Simulation summary

1. rhombohedral AsCd4P2Rb (R-3m): SG4 bulk modulus 43 GPa
2. tetragonal Nb5Pd2 (I4/mmm): PET-OMat-S (machine-learned potential) bulk modulus 173 GPa
3. tetragonal CuIr2Ta (I4/mmm): GGA-PBEsol bulk modulus 291 GPa
4. orthorhombic ordered Cd0.75Hg0.25S0.25Se0.75 (Amm2): r²SCAN bulk modulus 53 GPa